Simulation summary

MoO(OH)I2* + H* -> MoOI2* + H2O* on Mo (110)
functional: rev-vdW-DF2
remark: this method missed its lab check; only an estimate, as no saddle converged; further bonds break past the saddle
activation barrier from the separately adsorbed reactants: 1.35 eV

the reaction TiI4* → TiI3* + I* on Si-terminated TiSi(210) (axes b < c < a)
functional: r2SCAN+rVV10//rev-vdW-DF2
remark: the same calculation in rev-vdW-DF2 missed its lab check
activation barrier from the adsorbed reactant: 0.02 eV
energy of the transition state relative to the gas-phase reactant: -3.05 eV

bare α-Al2O3(0001), Cl atom (bonded to Al of the surface; Cl-surface Al 2.12 Å) of reacted SiH2Cl2 (split into SiH2 (on O) and 2 × Cl (on Al)), coverage 0.73 per nm²
functional: r2SCAN ΔSCF on r2SCAN+rVV10 geometries
remark: its lab check passed, but had no case like this; other products may be lower
core-level Cl 2p3/2 binding energy (from the vacuum level of the adsorbate-free surface, calibrated to one measured line): 203.40 eV

wz-AlN with a cation-site B concentration of 4.17%, film orientation (0001), -3% biaxial strain, single quasi-random Al46B2N48 supercell, mono-domain
functional: r²SCAN
remark: the same calculation in r2SCAN+rVV10 missed its lab check
piezoelectric constant d33,f of a clamped film (along its normal): 1.85 pm/V

non-crystalline Ga-Zn oxide of metal composition Ga:Zn = 1:1, O atom (bonded to 1 Ga and 3 Zn; 3.92 Å from the defect) at interstitial H (charge -1; as H on metal; nearest metals Zn at 1.6 Å, Ga at 2.6 Å, Zn at 2.6 Å, Zn at 3.0 Å and Ga at 3.1 Å)
functional: r²SCAN
remark: not checked against measurements; a learned potential made the glass; usually not the lowest form at this charge; without the cell's charged background, about 0.2 eV higher per unit of positive charge; with the core hole its sign may differ
initial-state O 1s binding-energy shift (relative to its element's mean in the defect-free film): -0.29 eV
initial-state O 1s binding-energy shift (relative to the same atom without the defect): -0.05 eV

surface reaction CH3C(O)NC_ads → CH2C(O)NC_ads + H_ads on single-crystal Ru(10-15)
functional: r2SCAN+rVV10//rev-vdW-DF2
remark: the same calculation in rev-vdW-DF2 missed its lab check
activation barrier from the adsorbed reactant: 0.34 eV

Ir(111) surface with a layer of adsorbed MeCp ligands, A = 1.03 nm²
functional: rev-vdW-DF2
remark: not checked against measurements
mean formation energy per adsorbate (1.0 per nm², against CH4(g) and H2(g)): 4.09 eV
mean formation energy per adsorbate (1.9 per nm², against CH4(g) and H2(g)): 4.26 eV
mean formation energy per adsorbate (2.9 per nm², against CH4(g) and H2(g)): 4.58 eV

ionizing collision of an electron with a free MoCl4Br molecule producing MoCl4 + Br⁺ + 2e
functional: ωB97M-V//ωB97X-D3(BJ)
remark: not checked against measurements; far from the other functionals
thermochemical threshold energy at 0 K: 12.71 eV